{"formula": "amorphous multicomponent oxide with In, Ga and Zn cations in a mole ratio of 3:2:1", "case": "O atom (bonded to 2 In, 1 Ga and 1 Zn at 1.95 to 2.28 Å), melt-quench model no. 3, without defects", "xc": "HSE06 on r²SCAN geometries", "remark": "such values missed their lab check; a learned potential made the glass", "¹⁷O quadrupolar coupling constant C_Q [MHz]": 1.56}
{"formula": "amorphous multicomponent oxide with In, Ga and Zn cations in a mole ratio of 2:3:1", "case": "O atom (bonded to 1 In and 3 Ga at 1.87 to 2.29 Å), melt-quench model no. 4, without defects", "xc": "r2SCAN meta-GGA", "remark": "such values missed their lab check; a learned potential made the glass", "¹⁷O quadrupolar coupling constant C_Q [MHz]": 2.13, "η_Q": 0.89}
{"formula": "non-crystalline In-Ga oxide of metal composition In:Ga = 1:2", "case": "O atom (bonded to 2 In and 2 Ga; 3.99 Å from the defect) at interstitial H (charge -1; as a hydroxyl; nearest metals Ga at 2.3 Å, Ga at 2.5 Å, Ga at 2.5 Å, Ga at 2.6 Å and In at 3.0 Å)", "xc": "r2SCAN meta-GGA", "remark": "such values missed their lab check; a learned potential made the glass; metals trap two of the electrons, and in HSE06 such forms are almost never as stable as charge +1; includes a lasting rearrangement of the glass; the sign means little, as η is near 1", "¹⁷O quadrupolar coupling constant C_Q [MHz]": -1.27, "η_Q": 0.95}
{"formula": "amorphous multicomponent oxide with In, Ga and Zn cations in a mole ratio of 5:1:6", "case": "O atom (neighbours Ga at 1.92 Å (which has 5 O), Zn at 2.02 Å (4 O), In at 2.20 Å (4 O), In at 2.21 Å (6 O); 3.21 Å from the defect) at an O vacancy holding one H (charge -1; as H on metal; the missing O was bonded to 2 In and 2 Zn; nearest metals Zn at 1.8 Å, In at 1.9 Å, In at 1.9 Å, Zn at 2.5 Å and Zn at 3.1 Å)", "xc": "LAK on r²SCAN geometries", "remark": "such values missed their lab check; a learned potential made the glass; the structure isn't a minimum in HSE06; metals trap two of the electrons, and in HSE06 such forms are almost never as stable as charge +1", "¹⁷O quadrupolar coupling constant C_Q [MHz]": -1.75, "η_Q": 0.14}
{"formula": "amorphous multicomponent oxide with In, Ga and Zn cations in a mole ratio of 10:1:1", "case": "O atom (bonded to 3 In; 3.61 Å from the defect) at an O vacancy (charge 0; the missing O was bonded to 3 In; nearest metals In at 2.1 Å, In at 2.2 Å, In at 2.8 Å, In at 3.6 Å and In at 3.6 Å)", "xc": "LAK on r²SCAN geometries", "remark": "such values missed their lab check; a learned potential made the glass; it may ionize in a larger cell; includes a lasting rearrangement of the glass", "¹⁷O quadrupolar coupling constant C_Q [MHz]": 4.66}
{"formula": "non-crystalline In-Zn oxide of metal composition In:Zn = 1:3", "case": "O atom (bonded to 2 In and 1 Zn; 3.48 Å from the defect) at an O vacancy holding one H (charge +1; as H on metal; the missing O was bonded to 3 In and 1 Zn; nearest metals In at 2.0 Å, In at 2.3 Å, Zn at 2.6 Å, In at 2.7 Å and In at 3.6 Å)", "xc": "r2SCAN meta-GGA", "remark": "such values missed their lab check; a learned potential made the glass", "¹⁷O quadrupolar coupling constant C_Q [MHz]": 4.63, "η_Q": 0.21}
{"formula": "non-crystalline Ga-Zn oxide of metal composition Ga:Zn = 1:5", "case": "O atom (bonded to 1 Ga and 2 Zn at 1.81 to 1.95 Å), melt-quench model no. 3, without defects", "xc": "HSE06 on r²SCAN geometries", "remark": "such values missed their lab check; a learned potential made the glass", "¹⁷O quadrupolar coupling constant C_Q [MHz]": -4.77}
{"formula": "non-crystalline In-Zn oxide of metal composition In:Zn = 1:2", "case": "O atom (bonded to 1 In and 3 Zn; 3.18 Å from the defect) at interstitial H (charge +1; as a hydroxyl; nearest metals Zn at 2.3 Å, Zn at 2.5 Å, In at 2.7 Å, In at 2.7 Å and In at 2.7 Å)", "xc": "HSE06 on r²SCAN geometries", "remark": "such values missed their lab check; a learned potential made the glass", "¹⁷O quadrupolar coupling constant C_Q [MHz]": -1.04}
{"formula": "amorphous multicomponent oxide with In, Ga and Zn cations in a mole ratio of 2:1:3", "case": "O atom (bonded to 1 Ga and 2 Zn; 1.62 Å from the defect) at interstitial H (charge +1; as a hydroxyl; nearest metals Ga at 2.2 Å, Zn at 2.4 Å, Zn at 2.6 Å, Ga at 2.9 Å and In at 2.9 Å)", "xc": "LAK on r²SCAN geometries", "remark": "such values missed their lab check; a learned potential made the glass; the sign means little, as η is near 1", "¹⁷O quadrupolar coupling constant C_Q [MHz]": -3.08}
{"formula": "amorphous multicomponent oxide with In, Ga and Zn cations in a mole ratio of 4:1:1", "case": "O atom (neighbours Zn at 1.96 Å (which has 4 O), In at 2.13 Å (5 O), In at 2.16 Å (4 O), In at 2.24 Å (5 O); 2.76 Å from the defect) at an O vacancy holding one H (charge +1; as H on metal; the missing O was bonded to 3 In; nearest metals In at 2.1 Å, In at 2.2 Å, In at 2.2 Å, In at 3.0 Å and In at 3.5 Å)", "xc": "r2SCAN meta-GGA", "remark": "such values missed their lab check; a learned potential made the glass", "¹⁷O quadrupolar coupling constant C_Q [MHz]": 0.75, "η_Q": 0.40}
{"formula": "amorphous multicomponent oxide with In, Ga and Zn cations in a mole ratio of 5:1:3", "case": "O atom (bonded to 3 In and 1 Zn; 3.32 Å from the defect) at an O vacancy (charge 0; the missing O was bonded to 2 In and 2 Zn; nearest metals Zn at 1.5 Å, In at 1.9 Å, In at 2.0 Å, Zn at 2.9 Å and Zn at 3.5 Å)", "xc": "r2SCAN meta-GGA", "remark": "such values missed their lab check; a learned potential made the glass; the structure isn't a minimum in HSE06", "¹⁷O quadrupolar coupling constant C_Q [MHz]": -1.37, "η_Q": 0.27}
{"formula": "non-crystalline In-Ga oxide of metal composition In:Ga = 1:5", "case": "O atom (bonded to 3 Ga; 2.76 Å from the defect) at an O vacancy holding one H (charge +1; as H on metal; the missing O was bonded to 3 Ga; nearest metals Ga at 2.0 Å, Ga at 2.1 Å, Ga at 2.2 Å, In at 3.5 Å and In at 3.7 Å)", "xc": "HSE06 on r²SCAN geometries", "remark": "such values missed their lab check; a learned potential made the glass", "¹⁷O quadrupolar coupling constant C_Q [MHz]": 4.84}
{"formula": "non-crystalline In-Ga oxide of metal composition In:Ga = 2:1", "case": "O atom (bonded to 3 In and 1 Ga; 2.77 Å from the defect) at interstitial H (charge -1; as H on metal; nearest metals In at 1.7 Å, In at 2.7 Å, In at 2.9 Å, In at 3.3 Å and In at 3.4 Å)", "xc": "LAK on r²SCAN geometries", "remark": "such values missed their lab check; a learned potential made the glass; usually not the lowest form at this charge; includes a lasting rearrangement of the glass", "¹⁷O quadrupolar coupling constant C_Q [MHz]": 2.34}
{"formula": "non-crystalline Ga-Zn oxide of metal composition Ga:Zn = 5:1", "case": "O atom (bonded to 3 Ga; 3.45 Å from the defect) at an O vacancy (charge +2; the missing O was bonded to 4 Ga; nearest metals Ga at 2.0 Å, Ga at 2.1 Å, Ga at 2.3 Å, Ga at 2.4 Å and Ga at 3.6 Å)", "xc": "r2SCAN meta-GGA", "remark": "such values missed their lab check; a learned potential made the glass", "¹⁷O quadrupolar coupling constant C_Q [MHz]": 5.44, "η_Q": 0.50}
{"formula": "amorphous In-Ga oxide (In:Ga = 1:1)", "case": "O atom (bonded to 3 In; 2.61 Å from the defect) at an O vacancy with one H 3.7 Å away (charge -1; as H on metal; the missing O was bonded to 1 In and 2 Ga; the metals nearest to the vacant site are In at 1.5 Å, In at 2.0 Å, In at 2.4 Å, In at 3.3 Å and Ga at 3.3 Å)", "xc": "HSE06 on r²SCAN geometries", "remark": "such values missed their lab check; a learned potential made the glass; it may ionize in a larger cell; metals trap two of the electrons, and in HSE06 such forms are almost never as stable as charge +1", "¹⁷O quadrupolar coupling constant C_Q [MHz]": 5.50}
{"formula": "amorphous multicomponent oxide with In, Ga and Zn cations in a mole ratio of 1:4:1", "case": "O atom (bonded to 2 Ga and 1 Zn; 2.50 Å from the defect) at interstitial H (charge +1; as a hydroxyl; nearest metals Ga at 2.3 Å, In at 2.8 Å, Ga at 3.0 Å, Zn at 3.1 Å and Ga at 3.2 Å)", "xc": "HSE06 on r²SCAN geometries", "remark": "such values missed their lab check; a learned potential made the glass; includes a lasting rearrangement of the glass", "¹⁷O quadrupolar coupling constant C_Q [MHz]": 6.14}
{"formula": "amorphous multicomponent oxide with In, Ga and Zn cations in a mole ratio of 1:2:1", "case": "O atom (bonded to 1 In and 2 Ga; to 2 In and 2 Ga without the defect; 3.38 Å from the defect) at an O vacancy holding one H (charge +1; as H on metal; the missing O was bonded to 1 In and 2 Ga; nearest metals Ga at 1.8 Å, Ga at 2.2 Å, In at 3.3 Å, In at 3.4 Å and Ga at 3.5 Å)", "xc": "LAK on r²SCAN geometries", "remark": "such values missed their lab check; a learned potential made the glass", "¹⁷O quadrupolar coupling constant C_Q [MHz]": 4.46}
{"formula": "amorphous form of Ga2O3", "case": "O atom (bonded to 3 Ga; 2.92 Å from the defect) at interstitial H (charge -1; as a hydroxyl; nearest metals Ga at 2.4 Å, Ga at 2.6 Å, Ga at 2.8 Å, Ga at 2.8 Å and Ga at 2.9 Å)", "xc": "HSE06 on r²SCAN geometries", "remark": "such values missed their lab check; a learned potential made the glass; metals trap two of the electrons", "¹⁷O quadrupolar coupling constant C_Q [MHz]": 5.10}
{"formula": "non-crystalline Ga-Zn oxide of metal composition Ga:Zn = 1:1", "case": "O atom (bonded to 1 Ga and 2 Zn; 3.57 Å from the defect) at an O vacancy holding one H (charge +1; as H on metal; the missing O was bonded to 1 Ga and 3 Zn; nearest metals Zn at 1.9 Å, Zn at 1.9 Å, Ga at 2.0 Å, Zn at 2.4 Å and Zn at 3.7 Å)", "xc": "LAK on r²SCAN geometries", "remark": "such values missed their lab check; a learned potential made the glass", "¹⁷O quadrupolar coupling constant C_Q [MHz]": 5.49}
{"formula": "non-crystalline In-Ga oxide of metal composition In:Ga = 3:1", "case": "O atom (bonded to 3 In; 3.63 Å from the defect) at interstitial H (charge +1; as a hydroxyl; nearest metals In at 2.7 Å, In at 2.7 Å, In at 2.8 Å, In at 2.9 Å and In at 3.0 Å)", "xc": "LAK on r²SCAN geometries", "remark": "such values missed their lab check; a learned potential made the glass; includes a lasting rearrangement of the glass", "¹⁷O quadrupolar coupling constant C_Q [MHz]": 3.57}
{"formula": "amorphous InGaZnO4 of low density (4.75 g/cm³)", "case": "O atom (bonded to 2 In, 1 Ga and 1 Zn; 2.57 Å from the defect) at an O vacancy (charge +2; the missing O was bonded to 3 In and 1 Ga; nearest metals In at 2.0 Å, In at 2.2 Å, Ga at 2.4 Å, In at 2.8 Å and Zn at 3.6 Å)", "xc": "LAK on r²SCAN geometries", "remark": "such values missed their lab check; a learned potential made the glass; includes a lasting rearrangement of the glass; the sign means little, as η is near 1", "¹⁷O quadrupolar coupling constant C_Q [MHz]": 1.85}
{"formula": "non-crystalline In-Zn oxide of metal composition In:Zn = 5:1", "case": "O atom (bonded to 4 In; 2.82 Å from the defect) at interstitial H (charge -1; as a hydroxyl; nearest metals Zn at 2.6 Å, In at 2.6 Å, In at 2.7 Å, In at 2.8 Å and In at 2.8 Å)", "xc": "LAK on r²SCAN geometries", "remark": "such values missed their lab check; a learned potential made the glass; it may ionize in a larger cell; metals trap two of the electrons, and in HSE06 such forms are almost never as stable as charge +1; includes a lasting rearrangement of the glass", "¹⁷O quadrupolar coupling constant C_Q [MHz]": 3.46}
{"formula": "amorphous In-Ga-Zn oxide (In:Ga:Zn = 1:3:6)", "case": "O atom (neighbours Ga at 1.90 Å (which has 4 O), Zn at 2.02 Å (4 O), In at 2.10 Å (5 O), Zn at 2.41 Å (5 O); 2.47 Å from the defect) at an O vacancy (charge 0; the missing O was bonded to 1 In, 1 Ga and 2 Zn; nearest metals Zn at 1.6 Å, Zn at 1.7 Å, In at 2.2 Å, Ga at 2.4 Å and Zn at 2.8 Å)", "xc": "r2SCAN meta-GGA", "remark": "such values missed their lab check; a learned potential made the glass", "¹⁷O quadrupolar coupling constant C_Q [MHz]": 4.67, "η_Q": 0.41}
{"formula": "non-crystalline In-Zn oxide of metal composition In:Zn = 2:1", "case": "O atom (bonded to 2 In and 2 Zn; 3.69 Å from the defect) at interstitial H (charge -1; as H on metal; nearest metals In at 1.7 Å, Zn at 1.8 Å, In at 2.1 Å, In at 3.3 Å and In at 3.4 Å)", "xc": "HSE06 on r²SCAN geometries", "remark": "such values missed their lab check; a learned potential made the glass; usually not the lowest form at this charge", "¹⁷O quadrupolar coupling constant C_Q [MHz]": 2.19}
{"formula": "amorphous Ga-Zn oxide (Ga:Zn = 2:1)", "case": "O atom (bonded to 2 Ga and 1 Zn at 1.78 to 1.95 Å), defect-free, quenched sample 6", "xc": "HSE06 on r²SCAN geometries", "remark": "such values missed their lab check; a learned potential made the glass", "¹⁷O quadrupolar coupling constant C_Q [MHz]": 4.94}
{"formula": "amorphous multicomponent oxide with In, Ga and Zn cations in a mole ratio of 2:1:2", "case": "O atom (bonded to 2 In and 1 Zn; 3.76 Å from the defect) at two interstitial H from a split H2 (charge 0; as one H on metal and a hydroxyl; the metals nearest to either H are In at 1.9 Å, Zn at 2.4 Å, Zn at 2.4 Å, Zn at 2.5 Å and Zn at 2.5 Å)", "xc": "LAK on r²SCAN geometries", "remark": "such values missed their lab check; a learned potential made the glass", "¹⁷O quadrupolar coupling constant C_Q [MHz]": 4.49}
{"formula": "non-crystalline In-Zn oxide of metal composition In:Zn = 1:1", "case": "O atom (bonded to 2 In and 2 Zn; 3.71 Å from the defect) at interstitial H (charge +1; as a hydroxyl; nearest metals In at 2.4 Å, Zn at 2.4 Å, In at 2.7 Å, Zn at 2.7 Å and In at 2.7 Å)", "xc": "r2SCAN meta-GGA", "remark": "such values missed their lab check; a learned potential made the glass", "¹⁷O quadrupolar coupling constant C_Q [MHz]": -3.62, "η_Q": 0.34}
{"formula": "amorphous multicomponent oxide with In, Ga and Zn cations in a mole ratio of 3:1:1", "case": "O atom (bonded to 2 In and 1 Ga; 2.80 Å from the defect) at an O vacancy with one H 2.1 Å away (charge -1; as H on metal; the missing O was bonded to 1 In and 3 Zn; the metals nearest to the vacant site are Zn at 1.6 Å, Zn at 1.9 Å, In at 2.0 Å, Zn at 2.7 Å and Zn at 3.3 Å)", "xc": "r2SCAN meta-GGA", "remark": "such values missed their lab check; a learned potential made the glass; it may ionize in a larger cell; metals trap two of the electrons, and in HSE06 such forms are almost never as stable as charge +1", "¹⁷O quadrupolar coupling constant C_Q [MHz]": 3.05, "η_Q": 0.78}
{"formula": "amorphous Ga-Zn oxide (Ga:Zn = 1:2)", "case": "O atom (bonded to 1 Ga and 3 Zn; 2.90 Å from the defect) at an O vacancy (charge +2; the missing O was bonded to 1 Ga and 3 Zn; nearest metals Zn at 2.5 Å, Zn at 2.7 Å, Zn at 2.8 Å, Zn at 2.9 Å and Ga at 3.0 Å)", "xc": "r2SCAN meta-GGA", "remark": "such values missed their lab check; a learned potential made the glass; includes a lasting rearrangement of the glass", "¹⁷O quadrupolar coupling constant C_Q [MHz]": -2.54, "η_Q": 0.69}